Calculated properties

Task: estimate the rev-vdW-DF2 result for the band of the bend of OH bonded to Hf (one mode per cell) at the reacting site before the step O-H* + SiCl4 → O-SiCl3* + HCl on hydroxylated m-HfO2(-111) surface (OH coverage: 2.3 nm⁻² terminal, 2.3 nm⁻² bridging) (lateral cell size 1.3 nm²) (remark: such values missed their lab check in r2SCAN+rVV10).
Answer: harmonic vibrational frequency 682 1/cm

Q: What does RPBE at r2SCAN's lattice give for a nearest-neighbor Be_{Al}–Si_{Al} pair in wurtzite aluminum nitride (charge 0, C1 symmetry, local vibrational mode: the 2nd highest of 2, mostly of atoms other than the defect's Si and Be, in a phonon gap) (remark: its lab check passed, but had no case like this)?
A: The harmonic frequency is 587 1/cm.

Task: estimate the rev-vdW-DF2 result for the band of the Al-O stretch of OH bonded to two Al and Mo (mixed with the bend of OH bonded to two Al and Mo; antisymmetric Mo-O stretch of O bonded to two Al and Mo; one mode per cell) at the reacting site before the step O-H* + (O)2MoF4* → (O)3MoF3* + HF (earlier: MoF6 binds at O-H and loses F as HF, then the grafted group loses F as HF to another O-H) on hydroxylated α-Al2O3(0001), with 15.3 bridging OH per nm² (1.4 nm² cell) (remark: such values missed their lab check in r2SCAN+rVV10; less sure, as it couples to atoms that were held).
Answer: harmonic vibrational frequency 682 1/cm

Q: What does rev-vdW-DF2 give for the band of the O-H stretch of hydrogen-bonded OH bonded to Si (one mode per cell) at the reacting site after the step Hf-O-H* + Hf(NMe2)4 → Hf-O-Hf(NMe2)3* + HNMe2 (earlier: HfCl4 binds at O-H and loses Cl as HCl, then H2O replaces the grafted group's Cl with OH, releasing HCl (three times)) on α-cristobalite SiO2(101) with 4.9 single silanols per nm² (1.6 nm² cell) (remark: such values missed their lab check in r2SCAN+rVV10; the product may have lower forms)?
A: The harmonic vibrational frequency is 1798 1/cm.

Task: estimate the DFT-r2SCAN result for a nearest-neighbor In_{Ga}–Si_{Ga} pair in wurtzite gallium(III) nitride in P6_3mc (charge +1, C1 symmetry, local vibrational mode: the 4th highest of 7, mainly a stretch of N-Si) (remark: may lie within the host's longitudinal optical band).
Answer: harmonic frequency 763 1/cm, wavenumber ν̃ in the harmonic approximation (Si-30 replacing Si-28 on the defect's Si site) 759 1/cm and harmonic frequency ω with nitrogen-15 substituted for one nitrogen-14 atom at a distance of 1.79 Å from the defect's silicon 751 1/cm

Task: estimate the DFT-PBEsol result for the band of the antisymmetric C-H stretch of CH2 bonded to C and N (mixed with the C-H stretch of CH3 bonded to N; 2 modes per cell) at the reacting site after the step N-Hf(NH2)(NEtMe)2* + NH3 → N-Hf(NH2)2(NEtMe)* + HNEtMe (earlier: Hf(NEtMe)4 binds at N-H and loses NEtMe as HNEtMe, then NH3 replaces the grafted group's NEtMe with NH2, releasing HNEtMe) on β-Si3N4(0001) with 6.0 NH2 and 6.0 NH per nm² (1.5 nm² cell) (remark: such values missed their lab check in r2SCAN+rVV10; the product may have lower forms).
Answer: intensity-weighted ⟨ν̃_harm⟩ 2822 1/cm

Task: estimate the DFT-PBEsol result for the band of the antisymmetric C-H stretch of CH3 bonded to Si (the lower in wavenumber of 2 such; one mode per cell) at the reacting site after the step O-H* + O-SiMe2(NMe2)* → (O)2SiMe2* + HNMe2 (earlier: SiMe2(NMe2)2 binds at O-H and loses NMe2 as HNMe2) on amorphous InGaZnO4 with 6.9 OH per nm² (1.2 nm² cell) (remark: such values missed their lab check in r2SCAN+rVV10; one small patch, and a learned potential made the glass; the product may have lower forms).
Answer: harmonic vibrational frequency 3004 1/cm

Task: estimate the DFT-PBEsol result for the band of the torsion of CH3 bonded to N (3 modes per cell) at the reacting site after the step Hf(NMe2)4 → Hf(NMe2)3* + NMe2* on Ru(0001) with a (2×2) O adlayer at quarter-monolayer coverage in hcp hollows (lateral cell size 1.0 nm²) (remark: such values missed their lab check in r2SCAN+rVV10; the product may have lower forms).
Answer: intensity-weighted ⟨ν̃_harm⟩ 317 1/cm